Q: What does r²SCAN ΔSCF give for an In atom (neighbours O at 2.06, 2.08 and 2.14 Å; H at 1.82 Å; nearest metal In at 3.33 Å; 1.82 Å from the defect) at an O vacancy holding two H (charge 0; as two H on metals; the missing O was bonded to 3 In; nearest metals In at 2.2 Å, In at 2.3 Å, In at 2.4 Å, In at 3.2 Å and In at 3.2 Å) in non-crystalline In2O3 (remark: not checked against measurements; a learned potential made the glass)?
A: The EB(In 3d) − ⟨EB(In 3d, defect-free film)⟩ is 0.19 eV.

Q: What does r²SCAN ΔSCF give for an In atom (with a share of the trapped electrons; neighbours O at 2.11, 2.17, 2.20 and 2.20 Å; nearest metal Zn at 3.02 Å; 2.08 Å from the defect) at an O vacancy (charge 0; the missing O was bonded to 2 In and 2 Zn; nearest metals Zn at 1.7 Å, In at 2.1 Å, In at 2.1 Å, Zn at 2.7 Å and Zn at 3.3 Å) in amorphous InZnO_x (In/Zn = 1/2) (remark: not checked against measurements; a learned potential made the glass; it may ionize in a larger cell)?
A: The EB(In 3d) − ⟨EB(In 3d, defect-free film)⟩ is -0.29 eV.

Q: What does LAK ΔSCF on r²SCAN geometries give for an In atom (with a share of the trapped electrons; neighbours O at 2.12, 2.16 and 2.18 Å; H at 2.01 Å; nearest metal Zn at 2.68 Å; 1.53 Å from the defect) at an O vacancy holding one H (charge -1; as H on metal; the missing O was bonded to 1 In and 3 Zn; nearest metals In at 1.5 Å, Zn at 1.8 Å, Zn at 1.9 Å, Zn at 2.2 Å and In at 3.3 Å) in amorphous InZnO_x (In/Zn = 1/3) (remark: not checked against measurements; a learned potential made the glass; it may ionize in a larger cell; metals trap two of the electrons, and in HSE06 such forms are almost never as stable as charge +1; without the cell's charged background, about 0.2 eV higher per unit of positive charge)?
A: The EB(In 3d) − ⟨EB(In 3d, defect-free film)⟩ is -0.17 eV.

Task: estimate the r²SCAN ΔSCF result for an In atom (with a share of the trapped electrons; neighbours O at 2.14, 2.15, 2.16 and 2.25 Å; nearest metal Zn at 2.55 Å; 2.93 Å from the defect) at interstitial H (charge -1; as a hydroxyl; nearest metals Ga at 2.5 Å, In at 2.7 Å, Ga at 2.7 Å, In at 2.9 Å and Ga at 3.1 Å) in non-crystalline In–Ga–Zn oxide with [In]:[Ga]:[Zn] = 3:1:1 (remark: not checked against measurements; a learned potential made the glass; it may ionize in a larger cell; metals trap two of the electrons, and in HSE06 such forms are almost never as stable as charge +1; includes a lasting rearrangement of the glass; without the cell's charged background, about 0.2 eV higher per unit of positive charge).
Answer: EB(In 3d) − ⟨EB(In 3d, defect-free film)⟩ -0.48 eV

Task: estimate the r²SCAN ΔSCF result for an In atom (with a share of the trapped electrons; neighbours O at 2.21, 2.25, 2.26 and 2.28 Å; nearest metal In at 2.83 Å; 1.59 Å from the defect) at an O vacancy with one H 3.5 Å away (charge -1; as H on metal; the missing O was bonded to 3 In and 1 Ga; the metals nearest to the vacant site are In at 1.6 Å, In at 1.8 Å, In at 2.2 Å, Zn at 3.5 Å and Ga at 3.6 Å) in non-crystalline InGaZnO4 (remark: not checked against measurements; a learned potential made the glass; metals trap two of the electrons, and in HSE06 such forms are almost never as stable as charge +1; without the cell's charged background, about 0.2 eV higher per unit of positive charge).
Answer: EB(In 3d) − ⟨EB(In 3d, defect-free film)⟩ -0.11 eV

Q: What does r²SCAN ΔSCF give for an In atom (neighbours O at 2.15, 2.16, 2.26, 2.26, 2.29 and 2.35 Å; nearest metal In at 3.12 Å) in amorphous In-Zn oxide (In:Zn = 2:1) (defect-free, quenched sample 5) (remark: not checked against measurements; a learned potential made the glass)?
A: The EB(In 3d) − ⟨EB(In 3d, defect-free film)⟩ is 0.19 eV.

Task: estimate the LAK ΔSCF on r²SCAN geometries result for a random atom in non-crystalline In–Ga–Zn oxide with [In]:[Ga]:[Zn] = 1:3:2 (pristine structure) (remark: not checked against measurements; a learned potential made the glass).
Answer: mean In 3d core-level binding-energy shift over 16 sites (relative to the In mean in the defect-free film) -0.08 eV, ΔBE(In 3d) relative to the In mean in the defect-free film (min of 16 sites) -0.52 eV, In 3d chemical shift with respect to the average In 3d binding energy in the defect-free film, highest of 16 sites 0.51 eV, 1-standard-deviation spread of the In 3d XPS chemical shift over 16 sites 0.28 eV, mean In 3d core-level binding-energy shift over the 9 sites bonded to 5 O (relative to the In mean in the defect-free film) -0.01 eV and mean In 3d core-level binding-energy shift over the 6 sites bonded to 6 O (relative to the In mean in the defect-free film) -0.20 eV

Task: estimate the HSE06 ΔSCF result for an In atom (bonded to 5 O at 2.11 to 2.38 Å; 4.4 Å from the defect's centre; 0.7 Å into the amorphous Al2O3 from the interface) at an O vacancy with added H (charge +3; 3.4 Å into the amorphous Al2O3 from the interface) in a stack of a-Al2O3 on a-InGaZnO4 (remark: atoms' shifts narrowly missed their lab check; one small model of the interface; includes a wider rearrangement of the stack; atoms move off their sites; the passivant doesn't stay bonded at the defect).
Answer: In 3d BE shift vs. the same atom without the defect 0.78 eV

Task: estimate the HSE06 ΔSCF on r²SCAN geometries result for an indium atom occupying a gallium lattice site complexed with a hydrogen interstitial defect in wurtzite gallium nitride [P63mc, No. 186] (charge -1, atom: In with 1 H at 1.93 Å and 4 N at 2.14 to 2.15 Å, part of the defect) (remark: such values missed their lab check, which had only other elements).
Answer: In 3d core-level shift with respect to In_Ga in the 0 charge state -0.80 eV

Task: estimate the r²SCAN ΔSCF result for an In atom (with a share of the trapped electrons; neighbours O at 2.06, 2.11, 2.20 and 2.21 Å; nearest metal Zn at 3.06 Å; 2.06 Å from the defect) at an O vacancy (charge 0; the missing O was bonded to 3 In and 1 Zn; nearest metals In at 2.1 Å, Zn at 2.1 Å, In at 2.1 Å, In at 2.4 Å and In at 3.8 Å) in amorphous InZnO_x (In/Zn = 5/1) (remark: not checked against measurements; a learned potential made the glass; it may ionize in a larger cell).
Answer: EB(In 3d) − ⟨EB(In 3d, defect-free film)⟩ -0.49 eV

Task: estimate the LAK ΔSCF on r²SCAN geometries result for an In atom (with a share of the trapped electrons; neighbours O at 2.06, 2.10, 2.15 and 2.35 Å; nearest metal In at 2.97 Å; 1.94 Å from the defect) at an O vacancy (charge 0; the missing O was bonded to 4 In; nearest metals In at 1.6 Å, In at 1.9 Å, In at 2.0 Å, In at 2.7 Å and In at 3.6 Å) in non-crystalline In–Ga–Zn oxide with [In]:[Ga]:[Zn] = 4:1:1 (remark: not checked against measurements; a learned potential made the glass).
Answer: EB(In 3d) − ⟨EB(In 3d, defect-free film)⟩ 0.19 eV

Task: estimate the r²SCAN ΔSCF result for an In atom (with a share of the trapped electrons; neighbours O at 2.12, 2.19, 2.23 and 2.45 Å; nearest metal In at 2.75 Å; 2.91 Å from the defect) at interstitial H (charge -1; as a hydroxyl; nearest metals Ga at 2.5 Å, In at 2.7 Å, Ga at 2.9 Å, In at 2.9 Å and Ga at 3.1 Å) in non-crystalline In–Ga–Zn oxide with [In]:[Ga]:[Zn] = 2:3:1 (remark: not checked against measurements; a learned potential made the glass; metals trap two of the electrons, and in HSE06 such forms are almost never as stable as charge +1; without the cell's charged background, about 0.2 eV higher per unit of positive charge).
Answer: EB(In 3d) − ⟨EB(In 3d, defect-free film)⟩ -0.66 eV

Q: What does HSE06 ΔSCF on r²SCAN geometries give for an In atom (with a share of the trapped electrons; neighbours O at 2.17, 2.19, 2.20 and 2.39 Å; nearest metal In at 2.97 Å; 1.95 Å from the defect) at an O vacancy with one H 3.6 Å away (charge -1; as H on metal; the missing O was bonded to 3 In and 1 Zn; the metals nearest to the vacant site are In at 1.7 Å, In at 2.0 Å, In at 2.3 Å, In at 3.5 Å and In at 3.9 Å) in amorphous In-Ga-Zn oxide (In:Ga:Zn = 10:1:1) (remark: not checked against measurements; a learned potential made the glass; it may ionize in a larger cell; metals trap two of the electrons, and in HSE06 such forms are almost never as stable as charge +1; without the cell's charged background, about 0.2 eV higher per unit of positive charge)?
A: The EB(In 3d) − ⟨EB(In 3d, defect-free film)⟩ is -0.76 eV.

Task: estimate the HSE06 ΔSCF on r²SCAN geometries result for an In atom (with a share of the trapped electrons; neighbours O at 2.02, 2.06 and 2.16 Å; nearest metal Zn at 2.70 Å; 1.62 Å from the defect) at an O vacancy (charge 0; the missing O was bonded to 1 In, 1 Ga and 1 Zn; nearest metals Ga at 1.6 Å, In at 1.6 Å, Zn at 2.0 Å, In at 3.3 Å and Zn at 3.4 Å) in amorphous In-Ga-Zn oxide (In:Ga:Zn = 2:1:2) (remark: not checked against measurements; a learned potential made the glass).
Answer: EB(In 3d) − ⟨EB(In 3d, defect-free film)⟩ 0.00 eV

Task: estimate the r²SCAN ΔSCF result for an In atom (with a share of the trapped electrons; neighbours O at 2.12, 2.14 and 2.15 Å; nearest metal Ga at 2.72 Å; 3.57 Å from the defect) at interstitial H (charge -1; as a hydroxyl; nearest metals Ga at 2.5 Å, Ga at 2.5 Å, Ga at 2.7 Å, Ga at 2.9 Å and Zn at 2.9 Å) in amorphous In-Ga-Zn oxide (In:Ga:Zn = 1:4:1) (remark: not checked against measurements; a learned potential made the glass; metals trap two of the electrons, and in HSE06 such forms are almost never as stable as charge +1; includes a lasting rearrangement of the glass; without the cell's charged background, about 0.2 eV higher per unit of positive charge).
Answer: EB(In 3d) − ⟨EB(In 3d, defect-free film)⟩ -0.87 eV

Q: What does LAK ΔSCF on r²SCAN geometries give for an In atom (neighbours O at 2.10, 2.11, 2.16, 2.20, 2.40 and 2.48 Å; nearest metal Ga at 2.86 Å) in non-crystalline In–Ga–Zn oxide with [In]:[Ga]:[Zn] = 1:1:4 (quenched, defect-free, sample ID 6) (remark: not checked against measurements; a learned potential made the glass)?
A: The EB(In 3d) − ⟨EB(In 3d, defect-free film)⟩ is -0.20 eV.

Task: estimate the PBEsol ΔSCF on HSE06 geometries result for an In atom (bonded to 4 O at 2.15 to 2.28 Å; 1.9 Å from the defect's centre; 4.1 Å into the amorphous InGaZn4O7 from the interface) at an O vacancy (charge 0; 5.5 Å into the amorphous InGaZn4O7 from the interface) in a stack of a-HfO2 on a-InGaZn4O7 (remark: atoms' shifts narrowly missed their lab check; one small model of the interface).
Answer: In 3d BE shift vs. the same atom without the defect -0.08 eV, In 3d chemical shift due to initial-state effects, relative to the same atom in the defect-free system 0.34 eV and contribution of final-state screening to the indium 3d XPS shift compared with the same atom without the defect -0.42 eV

Q: What does HSE06 ΔSCF on r²SCAN geometries give for an In atom (neighbours O at 2.05, 2.11, 2.12, 2.19, 2.20 and 2.38 Å; nearest metal In at 3.07 Å) in amorphous InGaO_x (In/Ga = 1/2) (quenched, defect-free, sample ID 4) (remark: not checked against measurements; a learned potential made the glass)?
A: The EB(In 3d) − ⟨EB(In 3d, defect-free film)⟩ is -0.39 eV.

Q: What does r²SCAN ΔSCF give for a beryllium atom occupying an indium lattice site in ZB indium phosphide (charge -1, atom: In with 4 P at 2.56 to 2.58 Å, 4.1 Å from the defect) (remark: such values missed their lab check, which had only other elements; one k-point can split like atoms by about 0.3 eV)?
A: The In 3d core-level shift relative to the perfect crystal is -0.27 eV, the In 3d BE shift due to initial-state effects, relative to the perfect lattice is -0.27 eV and the ΔEB(In 3d) due to final-state effects (vs. the pristine host) is 0.00 eV.

Task: estimate the HSE06 ΔSCF on r²SCAN geometries result for an In atom (with a share of the trapped electrons; neighbours O at 2.12, 2.22, 2.29 and 2.38 Å; nearest metal Zn at 2.84 Å; 1.95 Å from the defect) at an O vacancy with one H 3.6 Å away (charge -1; as H on metal; the missing O was bonded to 1 In and 3 Zn; the metals nearest to the vacant site are In at 2.0 Å, Zn at 2.1 Å, In at 2.4 Å, In at 2.6 Å and Zn at 3.1 Å) in amorphous In-Zn oxide (In:Zn = 1:1) (remark: not checked against measurements; a learned potential made the glass; it may ionize in a larger cell; metals trap two of the electrons, and in HSE06 such forms are almost never as stable as charge +1; without the cell's charged background, about 0.2 eV higher per unit of positive charge).
Answer: EB(In 3d) − ⟨EB(In 3d, defect-free film)⟩ -0.74 eV

Q: What does LAK ΔSCF on r²SCAN geometries give for an In atom (neighbours O at 2.07, 2.13, 2.14, 2.18, 2.22 and 2.45 Å; nearest metal Ga at 2.99 Å) in amorphous In-Ga oxide (In:Ga = 1:1) (defect-free, quenched sample 7) (remark: not checked against measurements; a learned potential made the glass)?
A: The EB(In 3d) − ⟨EB(In 3d, defect-free film)⟩ is -0.17 eV.

Q: What does HSE06 ΔSCF on r²SCAN geometries give for an In atom (with a share of the trapped electrons; neighbours O at 2.18, 2.20, 2.23 and 2.27 Å; nearest metal Ga at 2.64 Å; 2.55 Å from the defect) at interstitial H (charge -1; as a hydroxyl; nearest metals In at 2.6 Å, In at 2.8 Å, In at 2.8 Å, In at 2.8 Å and Ga at 2.8 Å) in amorphous In-Ga oxide (In:Ga = 2:1) (remark: not checked against measurements; a learned potential made the glass; metals trap two of the electrons, and in HSE06 such forms are almost never as stable as charge +1; includes a lasting rearrangement of the glass; without the cell's charged background, about 0.2 eV higher per unit of positive charge)?
A: The EB(In 3d) − ⟨EB(In 3d, defect-free film)⟩ is 0.10 eV.

Q: What does PBEsol ΔSCF on r²SCAN geometries give for Ag on Zn's site next to In on Zn's site in wurtzite ZnO [P63mc] (charge 0, atom: In with 4 O at 2.03 to 2.07 Å, part of the defect) (remark: such values missed their lab check, which had only other elements)?
A: The In 3d core-level shift with respect to In_Zn in the +1 charge state is -0.50 eV.

Q: What does HSE06 ΔSCF on r²SCAN geometries give for an In atom (with a share of the trapped electrons; neighbours O at 2.12, 2.13, 2.15 and 2.36 Å; nearest metal In at 2.90 Å; 1.72 Å from the defect) at an O vacancy holding one H (charge -1; as H on metal; the missing O was bonded to 4 In; nearest metals In at 1.7 Å, In at 1.8 Å, In at 2.2 Å, In at 2.4 Å and Zn at 3.2 Å) in non-crystalline In–Ga–Zn oxide with [In]:[Ga]:[Zn] = 5:1:3 (remark: not checked against measurements; a learned potential made the glass; it may ionize in a larger cell; metals trap two of the electrons, and in HSE06 such forms are almost never as stable as charge +1; without the cell's charged background, about 0.2 eV higher per unit of positive charge)?
A: The EB(In 3d) − ⟨EB(In 3d, defect-free film)⟩ is -0.42 eV.

Q: What does HSE06 ΔSCF on r²SCAN geometries give for an In atom (neighbours O at 2.07, 2.11, 2.16 and 2.20 Å; H at 1.79 Å; nearest metal In at 3.36 Å; 1.79 Å from the defect) at interstitial H (charge -1; as H on metal; nearest metals In at 1.8 Å, In at 1.9 Å, In at 3.0 Å, In at 3.1 Å and In at 3.1 Å) in amorphous InGaO_x (In/Ga = 3/1) (remark: not checked against measurements; a learned potential made the glass; usually not the lowest form at this charge; without the cell's charged background, about 0.2 eV higher per unit of positive charge)?
A: The EB(In 3d) − ⟨EB(In 3d, defect-free film)⟩ is -0.06 eV.

Task: estimate the r²SCAN ΔSCF result for the nearest metal to an H on metal at interstitial H (charge -1) in non-crystalline In–Ga–Zn oxide with [In]:[Ga]:[Zn] = 5:1:6 (remark: not checked against measurements; a learned potential made the glass; without the cell's charged background, about 0.2 eV higher per unit of positive charge; some sites include a lasting rearrangement of the glass; most sites probably have a lower form).
Answer: site-averaged In 3d CLS (9 In sites, site BE minus mean In BE in the defect-free film) -0.14 eV, lowest In 3d chemical shift from the mean indium binding energy in the defect-free film (9 sites where the atom is indium) -0.53 eV, maximum ΔEB(In 3d) over 9 In-occupied sites, referenced to the mean for In in the defect-free film 0.16 eV, site-averaged Zn 2p CLS (18 Zn sites, site BE minus mean Zn BE in the defect-free film) 0.12 eV, lowest Zn 2p chemical shift from the mean zinc binding energy in the defect-free film (18 sites where the atom is zinc) -0.30 eV and maximum ΔEB(Zn 2p) over 18 Zn-occupied sites, referenced to the mean for Zn in the defect-free film 0.74 eV

Task: estimate the HSE06 ΔSCF on r²SCAN geometries result for an In atom (with a share of the trapped electrons; neighbours O at 2.06, 2.15, 2.33 and 2.64 Å; nearest metal Zn at 2.53 Å; 3.44 Å from the defect) at interstitial H (charge -1; as a hydroxyl; nearest metals Zn at 2.3 Å, Zn at 2.4 Å, Ga at 2.6 Å, Zn at 2.8 Å and Ga at 3.1 Å) in non-crystalline In–Ga–Zn oxide with [In]:[Ga]:[Zn] = 1:2:1 (remark: not checked against measurements; a learned potential made the glass; metals trap two of the electrons, and in HSE06 such forms are almost never as stable as charge +1; without the cell's charged background, about 0.2 eV higher per unit of positive charge).
Answer: EB(In 3d) − ⟨EB(In 3d, defect-free film)⟩ -0.39 eV

Q: What does HSE06 ΔSCF on r²SCAN geometries give for an In atom (with a share of the trapped electrons; neighbours O at 2.14, 2.22, 2.27 and 2.36 Å; nearest metal In at 2.84 Å; 1.84 Å from the defect) at an O vacancy holding one H (charge -1; as H on metal; the missing O was bonded to 2 In and 1 Ga; nearest metals In at 1.8 Å, In at 1.8 Å, Ga at 2.1 Å, In at 3.1 Å and Ga at 3.2 Å) in non-crystalline In–Ga–Zn oxide with [In]:[Ga]:[Zn] = 4:2:3 (remark: not checked against measurements; a learned potential made the glass; it may ionize in a larger cell; metals trap two of the electrons, and in HSE06 such forms are almost never as stable as charge +1; without the cell's charged background, about 0.2 eV higher per unit of positive charge)?
A: The EB(In 3d) − ⟨EB(In 3d, defect-free film)⟩ is -0.17 eV.

Q: What does LAK ΔSCF on r²SCAN geometries give for an In atom (neighbours O at 2.04, 2.09, 2.13, 2.13 and 2.39 Å; nearest metal Ga at 3.12 Å; 2.67 Å from the defect) at an O vacancy (charge +2; the missing O was bonded to 1 In and 2 Ga; nearest metals Ga at 2.5 Å, In at 2.7 Å, In at 3.4 Å, Ga at 3.6 Å and Ga at 3.7 Å) in amorphous InGaO_x (In/Ga = 1/5) (remark: not checked against measurements; a learned potential made the glass; includes a lasting rearrangement of the glass; without the cell's charged background, about 0.2 eV higher per unit of positive charge)?
A: The EB(In 3d) − ⟨EB(In 3d, defect-free film)⟩ is 0.42 eV.

Q: What does r²SCAN ΔSCF give for an In atom (neighbours O at 2.09, 2.12, 2.13, 2.20 and 2.23 Å; nearest metal Ga at 3.27 Å) in non-crystalline In–Ga–Zn oxide with [In]:[Ga]:[Zn] = 3:2:1 (quenched, defect-free, sample ID 6) (remark: not checked against measurements; a learned potential made the glass)?
A: The EB(In 3d) − ⟨EB(In 3d, defect-free film)⟩ is 0.21 eV.

Q: What does HSE06 ΔSCF on r²SCAN geometries give for an In atom (with a share of the trapped electrons; neighbours O at 2.16, 2.23, 2.27, 2.28 and 2.36 Å; nearest metal In at 3.05 Å; 1.74 Å from the defect) at an O vacancy with one H 2.0 Å away (charge -1; as H on metal; the missing O was bonded to 3 In; the metals nearest to the vacant site are In at 1.7 Å, In at 1.7 Å, In at 2.2 Å, Ga at 3.6 Å and Ga at 3.6 Å) in amorphous In-Ga-Zn oxide (In:Ga:Zn = 3:1:2) (remark: not checked against measurements; a learned potential made the glass; metals trap two of the electrons, and in HSE06 such forms are almost never as stable as charge +1; without the cell's charged background, about 0.2 eV higher per unit of positive charge)?
A: The EB(In 3d) − ⟨EB(In 3d, defect-free film)⟩ is -0.12 eV.

Task: estimate the HSE06 ΔSCF result for an In atom (bonded to 6 O at 2.12 to 2.23 Å; 1.2 Å from the defect's centre; 2.2 Å into the amorphous InGa3Zn2O8 from the interface) at a Ga vacancy with added 3 H (charge +3; spin moment 1 μB; 2.4 Å into the amorphous InGa3Zn2O8 from the interface) in a stack of amorphous HfO2 on amorphous InGa3Zn2O8 (remark: atoms' shifts narrowly missed their lab check; one small model of the interface; the mean of any spin-split line; includes a wider rearrangement of the stack; an unsure alignment; atoms move off their sites).
Answer: In 3d BE shift vs. the same atom without the defect 0.84 eV